First-principles data

crystal	system	method	remark	result
the reaction CH3C(CH3)N* + O* → CH3C(CH2)N* + OH* on Mo(110)	-	rev-vdW-DF2	not checked against measurements	reaction energy at infinite separation of the adsorbed species 0.46 eV
reaction Ru(EtCp)* + O* → Ru(cyclo[C(CH2CH2)CHCHCHCH])* + OH* on Ru(10-11)	-	optB88-vdW//rev-vdW-DF2	this method puts whole depositions too far uphill	reaction energy at infinite separation of the adsorbed species 0.46 eV
a-SiO2 (4.1 OH/nm²)	reaction [C5H9O2]* + Mo(CO)6 → [C5H9O2]Mo(CO)5* + CO at a full inhibitor layer of pivalic acid (bound by tBuCOOH + OH* → C5H9O2* + H2O; 2.8 per nm²), less one molecule per cell,, 1.45 nm² periodic slab model	ωB97M-V//r2SCAN+rVV10	not checked against measurements; one patch of a glass that a learned potential made; the separated products may be too high; the slab has a lower form	E(separated products) − E(separated reactants) 0.24 eV